Q: What does r²SCAN give for grain-boundary diffusion of Cr along the (10-12)[1-210] symmetric tilt boundary of hcp Ru (remark: this method missed its lab check)?
A: The E_segr vs the solute in its ground-state site in bulk Ru (<0 = bound) is -0.41 eV.